With B3PW91, we obtain for MnPt2O6 (manganese platinum oxide) (space group P-31m) a highest spin moment of any atom of 3.039 Bohr magnetons.
With r2SCAN+rVV10, we obtain for the Ni-Ag-Cu compound NiAgCu2 (space group R3m) (remark: doubtful) a highest spin moment of any atom of 0.403 Bohr magnetons.
Calculations on the U2PN2 (10-11) surface (space group P-3m1) (8.7 Å film) with PBEsol (remark: doubtful) yield a highest spin moment of any atom of 1.241 Bohr magnetons.
With PBEsol, we obtain for the DyRuAsO (100) surface (space group P4/nmm) (4.0 Å film) (remark: doubtful: the result may have an error that comes from the set-up or the analysis) a highest spin moment of any atom of 4.701 Bohr magnetons.
Calculations on the (11-20) surface plane of KGdS2 (potassium gadolinium sulfide) (space group R-3m) (4.0 Å film) with r2SCAN yield a highest spin moment of any atom of 7.006 Bohr magnetons.
Calculations on Sc2CoSnO6 (scandium cobalt tin oxide) (space group R3) with r2SCAN+rVV10 yield a highest spin moment of any atom of 2.625 Bohr magnetons.
Calculations on Sr2CuCrO3S (space group P4/nmm) with r2SCAN+rVV10 yield a highest spin moment of any atom of 2.433 Bohr magnetons.
Calculations on a sheet of MoTlOI4 (space group C2) (1 layer) with PBEsol+SOC (remark: not the ground state) yield a highest spin moment of any atom of 0.759 Bohr magnetons and a maximum absolute m_orb over all atomic sites of 0.064 Bohr magnetons.
With HSE06, we obtain for substitutional Mn on the vanadium site (site 3 of 3) in V3WAl2C2 (vanadium tungsten aluminum carbide) (space group P3m1) (1 in 12) a highest spin moment of any atom of 3.336 Bohr magnetons.
Calculations on substitutional Fe on the Ta site in Ta2SnO6 (tantalum tin oxide) (space group C2/c) (1 in 8) with PBEsol (remark: doubtful: differences from other cells or methods may come from unequal k-meshes, smearings or other settings) yield a highest spin moment of any atom of 1.843 Bohr magnetons.
With HSE06, we obtain for substitutional P on the S site in Na2HSI (space group P2_1/m) (1 in 8) (remark: doubtful: differences from other cells or methods may come from unequal k-meshes, smearings or other settings) a highest spin moment of any atom of 0.112 Bohr magnetons.
With vdW-DF2, we obtain for Tl2MnGeCl6 (space group R-3) (remark: not the ground state) a highest spin moment of any atom of 4.363 Bohr magnetons.
With BEEF-vdW, we obtain for vanadium dioxide (VO2) (space group Pbca) a highest spin moment of any atom of 1.069 Bohr magnetons.
Calculations on H8CdCuO4Cl4 (space group P-1) with r2SCAN yield a highest spin moment of any atom of 0.637 Bohr magnetons.
Calculations on the (110) surface plane of RbUAuTe3 (rubidium uranium gold telluride) (space group Cmcm) (8.3 Å film) with r2SCAN yield a highest spin moment of any atom of 2.260 Bohr magnetons.
Calculations on Ac2FeN3 (actinium iron nitride) (space group Immm) with r2SCAN+rVV10 yield a highest spin moment of any atom of 2.481 Bohr magnetons.
Calculations on a 2D slab of chromium sulfide chloride (CrSCl) (space group P3m1) (3 layers) with r2SCAN+rVV10 yield a highest spin moment of any atom of 2.919 Bohr magnetons and a M_orb for the most magnetic atomic species of -0.013 Bohr magnetons.
Calculations on nickel metavanadate (NiV2O6) (space group Amm2) with r2SCAN+rVV10 yield a highest spin moment of any atom of 1.636 Bohr magnetons.
With DD-RSH-CAM, we obtain for Cr substituting for Ni in La2NiPtO6 (space group C2/m) (1 in 4) (remark: not the ground state; doubtful: differences from other cells or methods may come from unequal k-meshes, smearings or other settings) a highest spin moment of any atom of 2.857 Bohr magnetons.
With r2SCAN, we obtain for ScZnCrO4 (space group Imma) a highest spin moment of any atom of 2.800 Bohr magnetons.
Calculations on the (11-20) surface of TlMnSbI6 (space group P312) (3.8 Å film) with r2SCAN+rVV10 yield a highest spin moment of any atom of 4.552 Bohr magnetons.
Calculations on the (001) surface plane of TaTi2O6 (tantalum titanium oxide) (space group P4_2/mnm) (4.5 Å film) with HSEsol yield a highest spin moment of any atom of 0.367 Bohr magnetons.
With r2SCAN+rVV10, we obtain for MnV2ZrO6 (manganese vanadium zirconium oxide) (space group R3) a highest spin moment of any atom of 4.244 Bohr magnetons.
With r2SCAN, we obtain for NiBF5 (space group C2/c) (remark: not the ground state) a highest spin moment of any atom of 1.767 Bohr magnetons.
Calculations on the (001) surface plane of YRuO3 (yttrium ruthenium oxide) (space group Pnma) (5.1 Å film) with r2SCAN (remark: doubtful) yield a highest spin moment of any atom of 1.818 Bohr magnetons.
With BEEF-vdW, we obtain for the (11-20) surface plane of CsCrVCl6 (cesium chromium vanadium chloride) (space group P312) (12.4 Å film) a highest spin moment of any atom of 3.359 Bohr magnetons.
With HSE06, we obtain for the (111) surface plane of Mn8N (manganese nitride) (space group Fm-3m) (8.2 Å film) (remark: doubtful: the run may have ended in a false, metastable or unconverged electronic or spin state) a highest spin moment of any atom of 3.952 Bohr magnetons.
With optB86b-vdW+U, we obtain for a sheet of PbMn2Br6 (space group C2/m) (2 layers) a highest spin moment of any atom of 4.605 Bohr magnetons.
Calculations on GdSeO3Cl (space group Pnma) with PBEsol yield a highest spin moment of any atom of 6.848 Bohr magnetons.
With HSE06, we obtain for the (11-20) surface of NaSmTe2 (space group R-3m) (4.5 Å film) a highest spin moment of any atom of 5.204 Bohr magnetons.
Calculations on substitutional Cr on the Si site (site 2 of 2) in yttrium disilicate (Y2Si2O7) (space group P2_1/m) (1 in 8) with r2SCAN (remark: doubtful: two programs disagree under PBEsol) yield a highest spin moment of any atom of 1.587 Bohr magnetons.
With HSE06+D3(BJ), we obtain for MoW3ReS9Te (space group Cm) a highest spin moment of any atom of 0.703 Bohr magnetons and an enthalpy of mixing ΔH_mix from the Cm end members Mo4ReS9Te and W4ReS9Te of 1.564 meV/atom.